Simulation summary

crystal  system  method  remark  result
interstitial H in amorphous In2O3 (in cells of 150 atoms)  EF at CBM, ½H₂ as reference state, 150-atom structure no. 4  HSE06  a learned potential made the glass; not checked against measurements; includes a lasting rearrangement of the glass  E_form at the most stable site (OH beside 2 trapped e⁻, q = -1) 0.19 eV
H interstitial in amorphous In-Sn-Zn-O (In:Sn:Zn = 4:1:1)  EF at CBM, ½H₂ as reference state, 150-atom structure no. 4  HISS  a learned potential made the glass; not checked against measurements; includes a lasting rearrangement of the glass  E_form at the most stable site (OH beside 2 trapped e⁻, q = -1) 0.22 eV
H interstitial in amorphous In-Ga-Zn-O (In:Ga:Zn = 1:1:4)  EF at CBM, ½H₂ as reference state, 156-atom structure no. 3  DD-PBE0  a learned potential made the glass; not checked against measurements  E_form at the most stable site (OH beside 2 trapped e⁻, q = -1) 0.08 eV
an O vacancy in amorphous In-Zn oxide (In:Zn = 5:1)  174-atom sample no. 2, Fermi level at the conduction band minimum, against ½O2  HISS  a learned potential made the glass; not checked against measurements  defect formation energy at the lowest-energy site, q = +2 2.01 eV
O-site vacancy in amorphous quaternary In–Ga–Zn–O, In:Ga:Zn = 1:4:1  EF at CBM, ½O₂ as reference state, 174-atom structure no. 2  HISS  a learned potential made the glass; not checked against measurements  defect formation energy at the lowest-energy site, q = +2 3.70 eV
hydrogen interstitial defect in a-In-Ti-O, In/Ti = 5/1  EF at CBM, ½H₂ as reference state, 155-atom structure no. 6  DD-PBE0  a learned potential made the glass; not checked against measurements  defect formation energy at the lowest-energy site, q = +1 -0.92 eV; ΔEf(q = -1) at the lowest-energy site, with q = -1 limited to the hydride 0.49 eV
H interstitial in amorphous In-Ga-Mg-O (In:Ga:Mg = 1:1:1)  EF at CBM, ½H₂ as reference state, 154-atom structure no. 3  r2SCAN  a learned potential made the glass; not checked against measurements; includes a lasting rearrangement of the glass  E_form at the most stable site (OH beside 2 trapped e⁻, q = -1) -0.04 eV
interstitial H in amorphous In-Ge oxide (In:Ge = 5:1)  155-atom sample no. 4, Fermi level at the conduction band minimum, against ½H2  HSE06  a learned potential made the glass; not checked against measurements; the trap may ionise in a larger cell; includes a lasting rearrangement of the glass  E_form at the most stable site (OH beside 2 trapped e⁻, q = -1) -0.14 eV
interstitial H in amorphous Sn-Zn oxide (Sn:Zn = 1:1)  155-atom sample no. 2, Fermi level at the conduction band minimum, against ½H2  HISS  a learned potential made the glass; not checked against measurements; includes a lasting rearrangement of the glass  E_form at the most stable site (OH beside 2 trapped e⁻, q = -1) -0.49 eV
H interstitial in amorphous In-Ga-Sn-O (In:Ga:Sn = 4:1:1)  EF at CBM, ½H₂ as reference state, 155-atom structure no. 4  HSE06  a learned potential made the glass; not checked against measurements  defect formation energy at the lowest-energy site, q = +1 -1.64 eV; ΔEf(q = -1) at the lowest-energy site, with q = -1 limited to the hydride 0.97 eV